{"formula": "Bi2GaIn(11-20)", "sg": "R-3m, no. 166", "case": "thickness t = 4.3 Å", "xc": "r²SCAN", "workfunction [eV]": 4.4}